[binary-encounter-Bethe (BEB) theory on Hartree-Fock orbitals with an ωB97M-V threshold] gaseous GeMe4, name: tetramethylgermane (remark: this method missed its lab check): maximum total electron-impact ionization cross section = 15.8 Å²
[binary-encounter-Bethe (BEB) theory on Hartree-Fock orbitals with an ωB97M-V threshold] gaseous ZnEt(NCO), name: ethyl(isocyanato)zinc (remark: this method missed its lab check): maximum total electron-impact ionization cross section = 12.0 Å²
[binary-encounter-Bethe (BEB) theory on Hartree-Fock orbitals with an ωB97M-V threshold] gaseous Mg(NH2)(NEtMe), name: amido(ethylmethylamido)magnesium (remark: this method missed its lab check): maximum total electron-impact ionization cross section = 16.1 Å²
[binary-encounter-Bethe (BEB) theory on Hartree-Fock orbitals with an ωB97M-V threshold] gaseous Al(OEt)3, name: triethoxoaluminium (remark: this method missed its lab check): maximum total electron-impact ionization cross section = 22.7 Å²
[binary-encounter-Bethe (BEB) theory on Hartree-Fock orbitals with an ωB97M-V threshold] gaseous GaBr, name: gallium monobromide (remark: this method missed its lab check): maximum total electron-impact ionization cross section = 7.54 Å²
[binary-encounter-Bethe (BEB) theory on G0W0 levels//ωB97X-D3(BJ)] gaseous GeMe(NH2)2, name: diamido(methyl)germanium (remark: this method missed its lab check): maximum total electron-impact ionization cross section = 12.9 Å²
[binary-encounter-Bethe (BEB) theory on G0W0 levels//ωB97X-D3(BJ)] gaseous HfCl3(hmds), name: (bis(trimethylsilyl)amido)trichlorohafnium (remark: not checked against measurements): maximum total electron-impact ionization cross section = 41.9 Å², electron kinetic energy at the ionisation cross-section peak (E_peak) = 70 eV
[binary-encounter-Bethe (BEB) theory on G0W0 levels//ωB97X-D3(BJ)] gaseous HfS2, name: hafnium disulfide (remark: not checked against measurements): maximum total electron-impact ionization cross section = 15.2 Å², electron kinetic energy at the ionisation cross-section peak (E_peak) = 53 eV
[binary-encounter-Bethe (BEB) theory on Hartree-Fock orbitals with an ωB97M-V threshold] gaseous P(SMe)3, name: tris(methanethiolato)phosphine (remark: this method missed its lab check): maximum total electron-impact ionization cross section = 23.1 Å²
[binary-encounter-Bethe (BEB) theory on G0W0 levels//ωB97X-D3(BJ)] gaseous InMe(OH), name: hydroxo(methyl)indium (remark: this method missed its lab check): maximum total electron-impact ionization cross section = 10.1 Å²
[binary-encounter-Bethe (BEB) theory on G0W0 levels//ωB97X-D3(BJ)] gaseous WO2(NH2)2, name: diamidodioxotungsten (remark: not checked against measurements): maximum total electron-impact ionization cross section = 13.3 Å², electron kinetic energy at the ionisation cross-section peak (E_peak) = 84 eV
[binary-encounter-Bethe (BEB) theory on Hartree-Fock orbitals with an ωB97M-V threshold] gaseous BCl(PH3), name: chloro(phosphine)boron (remark: this method missed its lab check; a ground state's spin is unsure): maximum total electron-impact ionization cross section = 10.1 Å²
[binary-encounter-Bethe (BEB) theory on G0W0 levels//ωB97X-D3(BJ)] gaseous CoHF, name: fluorohydridocobalt (remark: not checked against measurements): maximum total electron-impact ionization cross section = 5.21 Å², electron kinetic energy at the ionisation cross-section peak (E_peak) = 106 eV
[binary-encounter-Bethe (BEB) theory on Hartree-Fock orbitals with an ωB97M-V threshold] gaseous GeF3(NH2), name: aminotrifluorogermane (remark: this method missed its lab check): maximum total electron-impact ionization cross section = 7.29 Å²
[binary-encounter-Bethe (BEB) theory on Hartree-Fock orbitals with an ωB97M-V threshold] gaseous AsBr2, name: arsenic dibromide (remark: this method missed its lab check): maximum total electron-impact ionization cross section = 11.7 Å²
[binary-encounter-Bethe (BEB) theory on G0W0 levels//ωB97X-D3(BJ)] gaseous SbCl2(OtBu), name: (tert-butoxo)dichloroantimony (remark: this method missed its lab check): maximum total electron-impact ionization cross section = 24.3 Å²
[binary-encounter-Bethe (BEB) theory on Hartree-Fock orbitals with an ωB97M-V threshold] gaseous InMe2(NC4H8), name: dimethyl(pyrrolidino)indium (remark: this method missed its lab check): maximum total electron-impact ionization cross section = 22.6 Å²
[binary-encounter-Bethe (BEB) theory on G0W0 levels//ωB97X-D3(BJ)] gaseous ZnHMe, name: hydrido(methyl)zinc (remark: this method missed its lab check): maximum total electron-impact ionization cross section = 6.82 Å²
[binary-encounter-Bethe (BEB) theory on G0W0 levels//ωB97X-D3(BJ)] gaseous Ga(OEt), name: ethoxogallium (remark: this method missed its lab check): maximum total electron-impact ionization cross section = 11.0 Å²
[binary-encounter-Bethe (BEB) theory on G0W0 levels//ωB97X-D3(BJ)] gaseous InH2(iPr), name: dihydrido(isopropyl)indium (remark: this method missed its lab check): maximum total electron-impact ionization cross section = 14.5 Å²
[binary-encounter-Bethe (BEB) theory on G0W0 levels//ωB97X-D3(BJ)] gaseous WBr3, name: tungsten tribromide (remark: not checked against measurements): maximum total electron-impact ionization cross section = 18.4 Å², electron kinetic energy at the ionisation cross-section peak (E_peak) = 61 eV
[binary-encounter-Bethe (BEB) theory on G0W0 levels//ωB97X-D3(BJ)] gaseous aniline (remark: this method missed its lab check): maximum total electron-impact ionization cross section = 17.0 Å²
[binary-encounter-Bethe (BEB) theory on G0W0 levels//ωB97X-D3(BJ)] gaseous Ru(EtCp)Me(CO)2, name: dicarbonyl(ethylcyclopentadienyl)(methyl)ruthenium (remark: not checked against measurements): maximum total electron-impact ionization cross section = 33.2 Å², electron kinetic energy at the ionisation cross-section peak (E_peak) = 76 eV
[binary-encounter-Bethe (BEB) theory on G0W0 levels//ωB97X-D3(BJ)] gaseous HfF(NH2), name: amidofluorohafnium (remark: not checked against measurements; the spin-orbit correction may lower a closed shell slightly too much): maximum total electron-impact ionization cross section = 9.43 Å², electron kinetic energy at the ionisation cross-section peak (E_peak) = 69 eV
[binary-encounter-Bethe (BEB) theory on G0W0 levels//ωB97X-D3(BJ)] gaseous TiCpBr3, name: tribromo(cyclopentadienyl)titanium (remark: not checked against measurements): maximum total electron-impact ionization cross section = 28.1 Å², electron kinetic energy at the ionisation cross-section peak (E_peak) = 66 eV
[binary-encounter-Bethe (BEB) theory on G0W0 levels//ωB97X-D3(BJ)] gaseous ZrOF, name: fluorooxozirconium (remark: not checked against measurements): maximum total electron-impact ionization cross section = 7.91 Å², electron kinetic energy at the ionisation cross-section peak (E_peak) = 83 eV
[binary-encounter-Bethe (BEB) theory on G0W0 levels//ωB97X-D3(BJ)] gaseous RuHCl2, name: dichlorohydridoruthenium (remark: not checked against measurements): maximum total electron-impact ionization cross section = 12.8 Å², electron kinetic energy at the ionisation cross-section peak (E_peak) = 71 eV
[binary-encounter-Bethe (BEB) theory on Hartree-Fock orbitals with an ωB97M-V threshold] gaseous BCl(NMe2), name: chloro(dimethylamido)boron (remark: this method missed its lab check): maximum total electron-impact ionization cross section = 12.3 Å²
[binary-encounter-Bethe (BEB) theory on G0W0 levels//ωB97X-D3(BJ)] gaseous IrCp(C2H4), name: (cyclopentadienyl)(ethylene)iridium (remark: not checked against measurements): maximum total electron-impact ionization cross section = 26.6 Å², electron kinetic energy at the ionisation cross-section peak (E_peak) = 68 eV
[binary-encounter-Bethe (BEB) theory on Hartree-Fock orbitals with an ωB97M-V threshold] gaseous GaI, name: gallium monoiodide (remark: this method missed its lab check): maximum total electron-impact ionization cross section = 9.06 Å²
[binary-encounter-Bethe (BEB) theory on G0W0 levels//ωB97X-D3(BJ)] gaseous Sn(NEtMe)2, name: bis(ethylmethylamido)tin (remark: this method missed its lab check): maximum total electron-impact ionization cross section = 28.0 Å²
[binary-encounter-Bethe (BEB) theory on Hartree-Fock orbitals with an ωB97M-V threshold] gaseous SiH3(iPr), name: isopropylsilane (remark: this method missed its lab check): maximum total electron-impact ionization cross section = 12.4 Å²